{"formula": "α-cristobalite SiO2(101) at a single-silanol coverage of 4.9 groups/nm²", "case": "etch step (*O)2HfF2 + HF(g) + H2O(g) → (*O)HfF3 + *OH + H2O(g) (HF breaking the Hf-O back bond, with H2O as the proton's relay; once the site has reacted with 1 HF; Hf in place of the reacting Si atom; the site also has a dative bond to *OH), cell area 1.63 nm²", "xc": "transition-state theory on RPBE//r²SCAN+rVV10", "remark": "r2SCAN+rVV10 missed its lab check on barriers; a lower path may exist; the products lie above the transition state; the saddle may be that of another motion", "log10 of the rate constant of crossing the barrier in s⁻¹ (from an intermediate, 25 °C)": 4.3, "log10 of the rate constant of crossing the barrier in s⁻¹ (from an intermediate, 250 °C)": 8.2, "log10 of the rate constant of crossing the barrier in s⁻¹ (from an intermediate, 600 °C)": 10.3}
{"formula": "otherwise adsorbate-free Si(001)-(2×1) capped by one monolayer of Ge", "case": "reaction BH* → B* + H* (decomposition of an adsorbed fragment; the group's H moves to a surface Ge atom that is two bonds from its site) bridging the two atoms of one dimer (Ge and Ge), 2.36 nm² supercell", "xc": "transition-state theory on rev-vdW-DF2//r²SCAN+rVV10", "remark": "r2SCAN+rVV10 missed its lab check on barriers", "log₁₀ of the first-order rate constant for barrier crossing at 400 °C, in s⁻¹": 2.6, "log₁₀ of the first-order rate constant for barrier crossing at 600 °C, in s⁻¹": 5.0, "log₁₀ of the first-order rate constant for barrier crossing at 800 °C, in s⁻¹": 6.6, "log₁₀ of the first-order rate constant for barrier crossing at 1000 °C, in s⁻¹": 7.7}
{"formula": "H-covered Si(001)-(2×1) with rebonded SB step edges, apart from the reacting sites", "case": "reaction Sb(CH3)3(g) → Sb(CH3)2* + CH3* (dissociative adsorption) at two neighbouring rebonded atoms at a step's foot (bare Si and bare Si), 4.73 nm² supercell", "xc": "transition-state theory on rev-vdW-DF2//r²SCAN+rVV10", "remark": "r2SCAN+rVV10 missed its lab check on barriers", "common logarithm of the rate constant in s⁻¹ for the adsorbed reactant to cross the barrier at 800 °C": 6.9, "common logarithm of the rate constant in s⁻¹ for the adsorbed reactant to cross the barrier at 1000 °C": 7.8}